Computed values

With optB88-vdW//rev-vdW-DF2, we obtain for Cu(P(CH3)3)Cp adsorbed on Al/Cu-terminated η2-CuAl(001) (axes b < c < a) (remark: the same calculation in rev-vdW-DF2 missed its lab check on binding energies) a harmonic free energy of adsorption at 10 Pa (200 °C) of -0.64 eV, a harmonic free energy of adsorption at 10 Pa (300 °C) of -0.36 eV and a harmonic free energy of adsorption at 10 Pa (400 °C) of -0.07 eV.